| Compound | Symmetry | Case | Theory | Remark | Result |
|---|---|---|---|---|---|
| wurtzite GaN | P6$_3$mc | pair made of Ga-site In and an interstitial Be atom (In$_\text{Ga}$–Be$_\text{i}$), charge +2, atom: Be with 3 N at 1.63 to 1.67 Å and 5 Ga at 2.24 to 2.57 Å, part of the defect | r²SCAN ΔSCF | such values missed their lab check, which had only other elements; functionals differ on Be's initial-state shifts | initial-state part of the Be 1s shift (relative to Be on Ga's site at charge -1) 2.57 eV; final-state (screening) part of the Be 1s shift (relative to Be on Ga's site at charge -1) 0.00 eV |
| wurtzite BeO | P6$_3$mc | pair made of O-site F and an interstitial H atom (F$_\text{O}$–H$_\text{i}$), charge -2, atom: Be with 1 H at 1.40 Å, 3 O at 1.71 to 1.93 Å, 1 F at 1.75 Å and 2 Be at 2.07 to 2.20 Å, 1.4 Å from the defect | r²SCAN ΔSCF | such values missed their lab check, which had only other elements; functionals differ on Be's initial-state shifts | initial-state part of the Be 1s shift (relative to the perfect crystal) -1.15 eV; final-state (screening) part of the Be 1s shift (relative to the perfect crystal) -0.91 eV |